First-principles data

| Compound | Space group | Case | Theory | Result | measured |
|---|---|---|---|---|---|
| Zr8Ge7WO32 | I-4 | - | DFT-r2SCAN | calculated band gap 1.10 eV | - |
| Ni5IrIn3PbSn2 | Pmm2 | - | DFT-r2SCAN | density ρ 9.90 g/cm^3; cohesive energy (E_coh) 4.04 eV atom⁻¹; DOS at the Fermi level 0.53 per eV per atom | - |
| double perovskite Ba2InSbO6 | - | - | DFT-HSE06 | calculated band gap 2.62 eV | - |
| Y27BeB53 | P-6m2 | no spin | DFT-r2SCAN | volume per atom 12.2 Å³ per atom | - |
| K2PbIn2O6 | C2/m | - | DFT-r2SCAN | modulus of elasticity in shear 39 GPa; modulus of elasticity 100 GPa | - |
| BaAuAs | P63/mmc | (10-12) surface | DFT-r2SCAN | Ead (intact N2, r2SCAN) -0.15 eV | - |
| BeZnGe2As4 | I-4 | - | DFT-HSE06 | calculated minimum direct energy gap 1.57 eV; calculated E_gap with SO coupling 1.18 eV; density ρ 5.09 g/cm^3; decomposition energy (negative if stable) 11 meV per atom | - |
| 2H-AgFeO2 | P63/mmc | - | r2SCAN+U | density ρ 6.51 g/cm^3; decomposition energy (negative if stable) -30 meV per atom | AgFeO2 (delafossite, R-3m): density 6.39 g/cm³ (single crystal, Berman balance in toluene) |
| W2Ir3B5 | Imm2 | - | DFT-r2SCAN | heat of formation -0.38 eV atom⁻¹ | - |
| orthorhombic BiSbSe3 | Pnma | - | r2SCAN+rVV10 | heat of formation -0.35 eV atom⁻¹ | - |
| BaCr2O4 | Pmmn | neutral Cr vacancy, Cr-rich | DFT-r2SCAN | E_f 5.63 eV | - |
| Co2PdTe6 | P-31m | - | r2SCAN+rVV10 | modulus of elasticity in shear 24 GPa; modulus of elasticity 63 GPa | - |